DFT results

Q: What does DFT (r2SCAN) give for the (011) facet of double perovskite PtNiLa₂O₆?
A: The surface energy is 1.37 J/m2.